tetragonal (P42/nmc) HfO2 with Ce on 6.25% of the cation sites, clamped to the polar phase's (111) plane at +2% biaxial strain, in its own lowest orientation, one quasi-random Hf30Ce2O64 cell by r2SCAN+rVV10 (remark: the tetragonal cell is distorted, and is tetragonal only on average) → mean Bader charge of Ce 2.42 e, mean Bader charge of Hf 2.73 e, mean Bader charge of O -1.36 e
P21/c Hf$_{0.5}$Zr$_{0.5}$O$_2$ with 6.25% of the cations replaced by Ce, +2% biaxial strain relative to the polar phase's (001) plane, lowest-energy orientation for this phase, one Hf$_{15}$Zr$_{15}$Ce$_2$O$_{64}$ SQS cell by r2SCAN+rVV10 → mean Bader charge of Ce 2.41 e, mean Bader charge of Hf 2.72 e, mean Bader charge of Zr 2.68 e, mean Bader charge of O -1.34 e
monoclinic (P21/c) ZrO2 with Ce on 9.38% of the cation sites, stress-free, one quasi-random Zr29Ce3O64 cell by r2SCAN+rVV10 → mean Bader charge of Ce 2.41 e, mean Bader charge of Zr 2.68 e, mean Bader charge of O -1.33 e
P21/c HfO$_2$ with 12.5% of the cations replaced by Ce, 0% biaxial strain relative to the polar phase's (001) plane, lowest-energy orientation for this phase, one Hf$_{28}$Ce$_4$O$_{64}$ SQS cell by r2SCAN+rVV10 → mean Bader charge of Ce 2.41 e, mean Bader charge of Hf 2.72 e, mean Bader charge of O -1.34 e
tetragonal (P42/nmc) Hf$_{0.5}$Zr$_{0.5}$O$_2$ doped with 25 at.% Ce (cation basis), σ = 0, single SQS configuration, Hf$_{12}$Zr$_{12}$Ce$_8$O$_{64}$ by r2SCAN+rVV10 → mean Bader charge of Ce 2.41 e, mean Bader charge of Hf 2.73 e, mean Bader charge of Zr 2.69 e, mean Bader charge of O -1.32 e
antipolar orthorhombic Pbca ZrO$_2$ with a cerium cation fraction of 6.25%, 0% biaxial strain relative to the polar phase's (111) plane, lowest-energy orientation for this phase, one Zr$_{30}$Ce$_2$O$_{64}$ SQS cell by r2SCAN+rVV10 → mean Bader charge of Ce 2.41 e, mean Bader charge of Zr 2.69 e, mean Bader charge of O -1.34 e
tetragonal (P42/nmc) Hf$_{0.5}$Zr$_{0.5}$O$_2$ doped with 12.5 at.% Ce (cation basis), 0% biaxial strain relative to the polar phase's (001) plane, lowest-energy orientation for this phase, one Hf$_{14}$Zr$_{14}$Ce$_4$O$_{64}$ SQS cell by r2SCAN+rVV10 → mean Bader charge of Ce 2.42 e, mean Bader charge of Hf 2.73 e, mean Bader charge of Zr 2.70 e, mean Bader charge of O -1.34 e
tetragonal (P42/nmc) HfO$_2$ doped with 9.38 at.% Ce (cation basis), σ = 0, single SQS configuration, Hf$_{29}$Ce$_3$O$_{64}$ by r2SCAN+rVV10 → mean Bader charge of Ce 2.42 e, mean Bader charge of Hf 2.74 e, mean Bader charge of O -1.35 e
monoclinic (P21/c) ZrO2 with Ce on 12.5% of the cation sites, clamped to the polar phase's (001) plane at -2% biaxial strain, in its own lowest orientation, one quasi-random Zr28Ce4O64 cell by r2SCAN+rVV10 (remark: the monoclinic phase is strongly distorted) → mean Bader charge of Ce 2.41 e, mean Bader charge of Zr 2.68 e, mean Bader charge of O -1.32 e
monoclinic (P21/c) HfO2 with Ce on 12.5% of the cation sites, stress-free, one quasi-random Hf28Ce4O64 cell by r2SCAN+rVV10 → mean Bader charge of Ce 2.41 e, mean Bader charge of Hf 2.72 e, mean Bader charge of O -1.34 e
monoclinic (P21/c) Hf0.5Zr0.5O2 with Ce on 3.12% of the cation sites, stress-free, one quasi-random Zr16Hf15CeO64 cell by r2SCAN+rVV10 → mean Bader charge of Ce 2.41 e, mean Bader charge of Hf 2.72 e, mean Bader charge of Zr 2.68 e, mean Bader charge of O -1.35 e